Within Boltzmann equation in r2SCAN+rVV10, Ga1 Nd1 Te2 (space group R-3m, no. 166) (temperature: 300) is found to have a mode-averaged phonon linewidth normalized by frequency at 300 K in r2SCAN with van der Waals corrections of 4.0 % and a proportion of κ_L due to wave-like phonon tunnelling at 300 K (Boltzmann equation, r2SCAN) of 7.19 %.
Within r2SCAN meta-GGA, LiNiCu3 (space group Cmcm) is found to have a volumetric mass density of 7.57 g/cm3, a decomposition energy ΔE_d (compound minus competing phases) of 57 meV/atom, a cohesive energy (E_coh) of 3.55 eV atom⁻¹ and a density of states at the Fermi level of 0.36 per eV per atom.
Within r2SCAN meta-GGA, Ba3 N2 Sn2 (space group P21/m, no. 11) is found to have an unscreened plasma frequency ω_p from the r²SCAN functional of 2.02 eV, a r2SCAN square-wire resistivity ρ (w = 8 nm, T = 300 K) of 27.8 uOhm cm, a ρ_ph(77 K) from Ziman's formula with r2SCAN of 9.58 uOhm cm, a Drude relaxation time at 300 K (r2SCAN) of 21.3 fs, a r2SCAN relative temperature coefficient of the electron-phonon resistivity, d(ln ρ)/dT, at 300 K of 0.377 % per K and an electrical resistivity anisotropy ratio (max/min) of 46.69.
Within r2SCAN meta-GGA, Pt1 Y2 (space group Pnma, no. 62) is found to have a bulk modulus B of 74 GPa.
NaPO3 (space group P21/c) was studied in r2SCAN meta-GGA, where its lattice contribution to the thermal conductivity along a at 300 K (Boltzmann transport, r2SCAN functional) equals 1.35 W/mK, its component of the lattice thermal conductivity tensor along b at 300 K (DFT-r2SCAN, BTE) equals 1.04 W/mK, its lattice thermal conductivity κ_L in the c direction at 300 K from the phonon BTE with the r2SCAN functional equals 1.11 W/mK, its mean free path above which phonons carry half of the heat at 300 K (Boltzmann transport, r²SCAN) equals 6.5 nm, its isotropic average of the lattice thermal conductivity tensor at 300 K without isotopic disorder (phonon Boltzmann equation, r2SCAN meta-GGA) equals 1.11 W/mK and its Γ_4ph/Γ_total of heat-carrying phonons at 300 K (r2SCAN, BTE) equals 17.1 %.
Within r2SCAN meta-GGA, a (0001)-oriented In1 Sb1 Te2 surface (space group R3m, no. 160) is found to have an E_surf of 0.12 J m⁻².
Within GW (G0W0@r2SCAN), Ba2 Hf1 S4 (space group I4/mmm, no. 139) (start: r²SCAN) is found to have a calculated energy band gap of 2.11 eV.
BaSr11Al4O16F4 (space group P422) was studied in BSE on r2SCAN, where its X-ray linear dichroism (XLD) at the fluorine K edge equals 2.30 Mb and its E_CBM − E_peak for the first F K-edge XANES peak (BSE) equals 0.4 eV.